1. BaBi<sub>2</sub>Mn<sub>2</sub> (I4/mmm), (100) surface plane, slab thickness = 9.1 Å: PBEsol (remark: not the ground state) E<sub>surf</sub> 0.71 J/m2
2. BaNi<sub>3</sub>P<sub>2</sub> (C2/m): MS-B86bl average DOS within approximately ±0.4 eV of the Fermi level 0.653 states/eV per atom
3. Rb3PdF5 (P4/mbm), Cl substituting for F (next to 4 Rb), 1 in 20: SevenNet-0+D3(BJ) (machine-learned potential) energy of substitution 1.49 eV
4. Pt<sub>3</sub>S<sub>8</sub>Sn (P2/m), 2D form, 2 layers thick: HLE17 EA 6.15 eV
5. PdPt<sub>14</sub>W (P4/mmm), neutral antisite Pd on the Pt sublattice (site 3 of 5), 32-atom supercell, elemental reference states: HSE06 (remark: doubtful: it includes the strain energy of another functional's geometry) formation enthalpy 0.02 eV
6. hexagonal tungsten disilicide (P6<sub>2</sub>22), As at the Si position, x_As = 5.56%: r2SCAN lattice parameter a 4.594 Å, lattice constant c 6.648 Å, mean dopant-site bond length (CN = 10) 2.660 Å, volumetric strain based on volume per atom 1.196 %
7. AlCu<sub>3</sub>Ni (R3m), (11-20) surface plane, slab thickness = 5.2 Å: r2SCAN magnetic moment per atom 0.12 Bohr magnetons per atom
8. HfMo2O8, neutral O vacancy (2-fold site) in a sheet, 33-atom cell: HSE06 EA 5.16 eV
9. tetragonal AlPt<sub>3</sub> (P4/mbm), Li at the Al position, on 1 of 8 sublattice sites: r2SCAN average DOS within approximately ±0.4 eV of the Fermi level 0.558 states/eV per atom
10. AgIr<sub>3</sub>Sc<sub>4</sub> (R-3m): r2SCAN average DOS within approximately ±0.4 eV of the Fermi level 0.447 states/eV per atom
11. Al<sub>3</sub>InSr<sub>2</sub>Zn<sub>4</sub> (P-4m2): r2SCAN+SOC average DOS within approximately ±0.4 eV of the Fermi level 0.356 states/eV per atom
12. Pt<sub>3</sub>S<sub>4</sub>Se<sub>4</sub>Sn (Cm), 2D form, thickness 1 layer: HSE06+D3(BJ) calculated energy band gap 1.77 eV
13. AlCu<sub>2</sub>IrSc<sub>4</sub> (R-3m): PET-MAD-S 1.6 (machine-learned potential) elastic tensor component C<sub>44</sub> 41.89 GPa, VRH Poisson's ratio 0.289, longitudinal acoustic velocity (polycrystalline average) 4.890 km/s, polycrystalline shear wave velocity 2.663 km/s, Debye temperature from elastic constants 340.2 K
14. CoIr<sub>2</sub>Ni, film, in (100) orientation,, film thickness ~7 Å: HSE12 average DOS within approximately ±0.2 eV of the Fermi level 0.252 states/eV per atom, spin polarization ratio near the Fermi energy 24.64 %, largest on-site spin moment 2.287 μ_B
15. PdRb<sub>2</sub>Se<sub>2</sub> (Immm): SevenNet-l3i5+D3(BJ) (machine-learned potential) bulk modulus B 30 GPa
16. Cu<sub>3</sub>F<sub>8</sub>Zn (Cm): PBEsol average DOS within approximately ±0.4 eV of the Fermi level 0.371 states/eV per atom, largest on-site spin moment 0.784 μ_B
17. Fe<sub>2</sub>Mn<sub>3</sub>Si<sub>3</sub> (P6<sub>3</sub>/mcm): SCAN+rVV10 average DOS within approximately ±0.4 eV of the Fermi level 0.543 states/eV per atom, spin polarization ratio near the Fermi energy -37.81 %, largest on-site spin moment 2.946 μ_B
18. FeLa<sub>2</sub>LiO<sub>6</sub> (R-3), Cr at the Fe position, on 1 of 4 sublattice sites: r2SCAN (remark: not the ground state) net μ<sub>spin</sub> per cell 10 μ_B, largest on-site spin moment 2.465 μ_B
19. Ge<sub>4</sub>NiPt<sub>3</sub>Ti<sub>4</sub> (P-43m): HSE06 formation energy -0.96 eV atom⁻¹
20. CsRbIn2Br4 (C2): PBEsol directionally averaged hole effective mass (harmonic mean) 0.603 m0, highest zone-center phonon frequency of the computed cell 101.9 1/cm, excess enthalpy over a mechanical mixture of C2/c CsInBr<sub>2</sub> and C2/c RbInBr<sub>2</sub> 4.281 meV/atom
21. SeTe<sub>5</sub>Zn<sub>6</sub> (Cm), neutral antisite Se on the Te sublattice (site 4 of 5), 36-atom supercell, elemental reference states: r2SCAN+SOC (remark: doubtful: it includes the strain energy of another functional's geometry) formation enthalpy -0.44 eV
22. BiF<sub>5</sub>Ni (C2/c): LDA+U (remark: not the ground state) largest on-site spin moment 1.771 μ_B
23. C<sub>6</sub>K<sub>2</sub>N<sub>6</sub>Pt (P-31m), As at the C position, on 1 of 18 sublattice sites: HSE06 calculated widest gap in the density of states around E<sub>F</sub> 2.309 eV, calculated E<sub>LUMO</sub> − E<sub>HOMO</sub> 2.309 eV, net μ<sub>spin</sub> per cell 1 μ_B, largest on-site spin moment 0.546 μ_B
24. Hf4Fe2PdPtSb4 (I-4): PBEsol+U electron effective mass m* 1.12 m0